Simulation summary

| crystal | space group | case | functional | mean outward shift of the defect site's first shell of neighbours [Å] | largest shift of a host atom [Å] |
|---|---|---|---|---|---|
| Ta₃V₄Sn | P4/mmm | neutral Ta vacancy (Vac_Ta) (site 3 of 3), 32-atom supercell | r2SCAN | -0.111 | 0.114 |
| Pd₁₂Ag₃Ge | P4/mmm | neutral Pd vacancy (VPd) (site 1 of 5), 32-atom supercell | r2SCAN | -0.022 | 0.033 |